Simulation summary

Within LC-ωPBE-D3(BJ)/SMD//B3LYP-D4, HF attack on Si(OH)3-CH2SiH3 (a cluster representing SiC or SiCO) in water leading to Si–C cleavage (6 additional explicit water molecules, 1 M etchant, dissociative pathway) (remark: this method missed its lab check) is found to have an overall free-energy barrier ΔG‡ (25 °C, largest climb from the reactants or any earlier minimum) of 165.5 kJ mol⁻¹ and a log10(k_Eyring/s⁻¹) per bond at 25 °C with 1 mol/L etchant of -16.2.
An O atom (bonded to 3 In and 1 Ga; 3.65 Å from the defect) at interstitial H (charge +1; as a hydroxyl; nearest metals In at 2.3 Å, Ga at 2.4 Å, Ga at 2.7 Å, In at 3.0 Å and In at 3.2 Å) in amorphous In-Ga-O with In:Ga = 2:1 was studied in HSE06 on r2SCAN geometries (remark: such values missed their lab check; a learned potential made the glass), where its nuclear quadrupole coupling constant C_Q of ¹⁷O equals 3.20 MHz.
Within HSE06, F on O's site next to Si on Hf's site in HfO2 (Pca21) (charge 0, spin 1/2, on the O site with 3 Hf at a mean 2.10 Å, about C1 symmetry, nucleus: O with 1 Si at 1.70 Å and 2 Hf at 2.10 to 2.23 Å, 1.7 Å from the atom with the most spin) (remark: this charge is never the stable one; the electron may be partly the host's own) is found to have a ¹⁷O isotropic hyperfine coupling constant of -40.9 MHz, an A_dip(¹⁷O) (A∥ = A_iso + 2A_dip) of -6.24 MHz, a ¹⁷O quadrupolar coupling constant CQ of -3.22 MHz, a quadrupole asymmetry parameter of 0.83, a net unpaired spin inside the atomic Voronoi polyhedron of 0.040 electrons and a s-orbital spin population in the atom's PAW sphere of 0.005 electrons.
Within binary-encounter-Bethe (BEB) theory on Hartree-Fock orbitals with an ωB97M-V threshold, gaseous Cr(CO)4(PH3) (name: tetracarbonyl(phosphine)chromium) (remark: not checked against measurements; its ionization threshold is unsure) is found to have a total electron-impact ionization cross section at 8 eV of 0.0661 Å², a total electron-impact ionization cross section at 10 eV of 0.519 Å², a total electron-impact ionization cross section at 12 eV of 1.09 Å², a total electron-impact ionization cross section at 15 eV of 2.06 Å², a total electron-impact ionization cross section at 20 eV of 4.93 Å² and a total electron-impact ionization cross section at 30 eV of 10.7 Å².
Within LAK on r2SCAN geometries, a Zn atom (bonded to 4 O; 3.72 Å from the defect) at interstitial H (charge -1; as H on metal; nearest metals Ga at 1.6 Å, Ga at 2.0 Å, Ga at 2.9 Å, In at 3.0 Å and Zn at 3.3 Å) in amorphous indium gallium zinc oxide with an atomic ratio of In:Ga:Zn = 1:3:6 (remark: such values missed their lab check; a learned potential made the glass; usually not the lowest form at this charge) is found to have a zinc-67 quadrupolar coupling C_Q of -16.2 MHz.
Within HSE06 on r2SCAN geometries, a Ga atom (with a share of the trapped electrons; neighbours O at 1.86, 1.87 and 1.89 Å; nearest metal In at 2.54 Å; 3.36 Å from the defect) at interstitial H (charge -1; as a hydroxyl; nearest metals Ga at 2.4 Å, Ga at 2.7 Å, Ga at 2.7 Å, In at 2.7 Å and In at 2.8 Å) in amorphous indium gallium zinc oxide with an atomic ratio of In:Ga:Zn = 1:3:2 (remark: such values missed their lab check; a learned potential made the glass; metals trap two of the electrons, and in HSE06 such forms are almost never as stable as charge +1) is found to have a C_Q (e²qQ/h) of ⁷¹Ga of -14.3 MHz and a η (EFG) of 0.68.
B on Al's site next to Be on Al's site in wurtzite AlN (P63mc) (in its lowest form at each charge) was studied in HSE06 (remark: not checked against measurements), where its lowest principal elastic dipole moment at charge 0 (positive sign: defect expands the lattice) equals -17.9 eV, its middle principal value of the elastic dipole tensor Pij at q = 0 (positive = expands the crystal) equals -16.2 eV and its largest principal value of the elastic dipole tensor in charge state 0 (positive for lattice expansion) equals -10.9 eV.
the oxidation of the Si–H bond in the silicon cluster model Si(SiH3)(OH)2–H by ClO⁻ in aqueous solution (stepwise oxidative pathway, 1 M etchant, 3 added explicit waters) was studied in ωB97M-V/SMD//B3LYP-D4 (remark: this method missed its lab check), where its Gibbs energy change ΔG for forming the prereaction complex from the separated reactants at 25 °C equals 12.7 kJ mol⁻¹, its Gibbs free energy of the first transition state (Si-O bond formation) relative to the separated reactants at 25 °C equals 30.0 kJ mol⁻¹, its free energy of the adduct intermediate relative to the isolated reactants at 25 °C equals 26.8 kJ mol⁻¹, its ΔG‡_TS2 vs. infinitely separated reactants, H-O formation with Si-H and O-Cl scission, 25 °C equals 67.0 kJ mol⁻¹ and its Gibbs free energy change from the separated reactants to the product complex at 25 °C equals -422.1 kJ mol⁻¹.
An N atom (in a molecule with no bond to the surface; bonded to H and 2 C; accepting an H bond from O) of intact adsorbed HNEtMe on amorphous SiO2 surface at a coverage of 4.1 OH per nm² (adsorbed at a surface density of 0.69 × 10¹⁴ per cm²) was studied in PBEsol ΔSCF on r2SCAN+rVV10 geometries (remark: its lab check passed, but had no case like this; one small patch, and a learned potential made the glass; the surface is metastable, as it has a lower form; at best metastable, as a reacted form is lower), where its N 1s BE (vs. E_vac of the adsorbate-free surface, one-point calibration to experiment) equals 405.34 eV.
S on O's site in alpha-Ga2O3 (R-3c) (neutral) was studied in r²SCAN, where its S off-site displacement Δr equals 0.09 angstrom.
Within r2SCAN+rVV10, a C atom (bonded to 2 H, C and Al) of intact adsorbed AlEt3 on bare cubic TaN(100), distorted (coverage 0.65 per nm²) (remark: the thin slab distorts; the surface is metastable, as it has a lower form) is found to have an internuclear distance of the carbon-hydrogen bond of 1.10 angstrom, a d_C-C of 1.54 angstrom, an internuclear distance of the carbon-aluminum bond of 1.97 angstrom and a height z (z = 0 at the top heavy atom of the adsorbate-free surface) of 3.3 angstrom.
CH3OH* → CH2OH* + H* on Ru(0001) precovered with 5.9 O/nm² (slab area 1.02 × 10⁻¹⁴ cm² per cell) was studied in harmonic transition-state theory on RPBE//rev-vdW-DF2 (remark: the barrier may be too high, as the path starts above the reactants' lowest state), where its log10 kf(200 °C) in s⁻¹ equals 0.8, its log10 kf(300 °C) in s⁻¹ equals 2.8, its log10 kf(400 °C) in s⁻¹ equals 4.2 and its log10(k_rev/s⁻¹) at 300 °C, per site at unit coverages equals 8.7.
adsorbed RuCl2(CO)3 splitting into adsorbed RuCl2(CO)2 and adsorbed CO on the Al-terminated (100) facet of RuAl, precovered with 3.7 C2H5 nm⁻² (slab area 1.07 × 10⁻¹⁴ cm² per cell) was studied in rev-vdW-DF2 (remark: this method missed its lab check on clean surfaces' barriers; the layer rearranges into a higher form than its reference, and a lower one may exist), where its forward barrier Ea,fwd, referenced to the adsorbed reactant equals 0.88 eV.
Vacancy-mediated Hf diffusion in hexagonal AlTi2C (P63/mmc) (Al-site substitutional–vacancy pair, vacancy also on the Al site) was studied in PBEsol on r2SCAN geometries (remark: the same calculation in r2SCAN missed its lab check; an upper bound), where its diffusion activation energy at constant vacancy concentration equals 0.97 eV.
the gas-phase reaction Sn(NH2)Cl + NH3 → Sn(NH2)2 + HCl was studied in collision-limit rate theory on ωB97M-V//ωB97X-D3(BJ) (remark: this method missed its lab check on rates; no saddle was found, and the real rate may be far lower), where its log10 of an upper limit on the rate constant (cm³ molecule⁻¹ s⁻¹) at 100 °C in the high-pressure limit equals -23.7, its log10 of an upper limit on the rate constant (cm³ molecule⁻¹ s⁻¹) at 200 °C in the high-pressure limit equals -20.7, its log10 of an upper limit on the rate constant (cm³ molecule⁻¹ s⁻¹) at 300 °C in the high-pressure limit equals -18.6 and its log10 of an upper limit on the rate constant (cm³ molecule⁻¹ s⁻¹) at 400 °C in the high-pressure limit equals -17.2.
An O atom (bonded to 2 In and 1 Ga; 3.49 Å from the defect) at interstitial H (charge +1; as a hydroxyl; nearest metals In at 2.5 Å, In at 2.6 Å, In at 2.6 Å, In at 2.7 Å and Ga at 2.8 Å) in amorphous indium gallium zinc oxide with an atomic ratio of In:Ga:Zn = 4:1:1 was studied in HSE06 on r2SCAN geometries (remark: such values missed their lab check; a learned potential made the glass; the sign means little, as η is near 1), where its nuclear quadrupole coupling constant C_Q of ¹⁷O equals 4.25 MHz.